- CaC2-type BaO2, (001) slab, slab thickness = 10.4 Å: PW91 E_surf 0.27 J/m²